DFT results

| Crystal | System | Theory | Remark | Shortest bond length Pt-Pt [Å] | Longest bond length Pt-Pt [Å] | Bond length Pt-Xe (to the adsorbate) [Å] |
|---|---|---|---|---|---|---|
| uncovered (111) face of platinum | surface Pt atom (bonded to 9 Pt, and to Xe of the adsorbate; level with the adsorbate-free surface's top heavy atom) beside reacted XeF2 (split into Xe (on Pt) and 2 × F (on Pt)), surface concentration Γ = 0.94 nm⁻² | r²SCAN+rVV10 | other products may be lower | 2.77 | 2.84 | 2.99 |